Calculated properties

compound & space group & theory & remark & total magnetic moment per atom [μB per atom] \\
\hline
CaAs & P-62m & r2SCAN+rVV10 & - & 0.00 \\
MoNi₂Si₂ & R-3m & r²SCAN & the magnetic order is undecided & 0.05 \\
CuSi₃ & P-3m1 & r²SCAN & - & 0.00 \\
La₃MoO₆ & C2/m & r²SCAN & - & 0.00 \\
FeNi₂Cu & P4/mmm & r²SCAN & - & 1.14 \\
FePdPt & I4mm & r²SCAN & - & 1.30 \\
Ti₆MnSn₂ & P-62m & r²SCAN & - & 0.00 \\
ordered Hg₀.₄Zn₀.₆Te & I-42d & r2SCAN+rVV10 & - & 0.00 \\
BaYNiO₄ & P4/nmm & r2SCAN+U & the magnetic order is undecided & 0.14 \\
PtAuO₄ & P2₁/c & r²SCAN & - & 0.00 \\
CoFe3In3SnO12 & Cmc21 & r2SCAN+U & the magnetic order is undecided & 0.10 \\
BaCu₃PSe₅ & P2₁/m & r²SCAN & - & 0.00 \\
ThFeCo3Ir & P-6m2 & r²SCAN & - & 1.34 \\
GeTe & R-3m & vdW-DF-cx & - & 0.00 \\
La₂Ge₂VN₅ & C2/c & r²SCAN & - & 0.00 \\
LaCu₅Si & P2₁/c & r²SCAN & - & 0.00 \\
Mn₂MoO₆ & C2/c & r2SCAN+U & - & 0.89 \\
SrLaFe₃O₇ & Cmm2 & r2SCAN+U & - & 0.00 \\
Zn₂C & Pn-3m & r2SCAN+rVV10 & - & 0.00 \\
Nb₈C & Pmn2₁ & r²SCAN & - & 0.00 \\
SrTiC & Pmmn & r²SCAN & - & 0.00 \\
Pd₂CuHg & P4/mmm & r²SCAN & - & 0.00 \\
KPbP & P63mc & r2SCAN+rVV10 & - & 0.00 \\
Mn₃F₈ & P2₁/c & r2SCAN+U & - & 1.18 \\